Simulation summary

When amorphous In-Ga-O (In:Ga = 1:5) containing one interstitial O₂ molecule (mean over sites beside voids) is calculated with HISS (remark: a learned potential made the glass; not checked against measurements; only 4 of 8 sites gave a value; it may sooner change its charge at most sites; a lower hop is often missed; one hop doesn't show how mobile it is; the sites that gave a value needn't be typical), the lowest single-hop migration barrier of O₂ in charge state 0 is 2.13 eV.
We ran DFT (r2SCAN) on Cl on O's site in amorphous InGaZnO4 of low density (5.53 g/cm³) (mean over sites) (remark: a learned potential made the glass; not checked against measurements; a lower hop is often missed; one hop doesn't show how mobile it is; the sites that gave a value needn't be typical) and found that its lowest energy barrier for one Cl jump between sites at charge state +1 is 0.92 eV.
We ran hybrid DFT (HSE06) on an O₂_i molecule in a-In-Ga-Zn-O at an In:Ga:Zn atomic ratio of 3:2:1 (mean over sites beside voids) (remark: a learned potential made the glass; not checked against measurements; it may sooner change its charge at most sites; a lower hop is often missed; one hop doesn't show how mobile it is; the sites that gave a value needn't be typical) and found that its lowest single-hop migration barrier of O₂ in charge state 0 is 1.93 eV.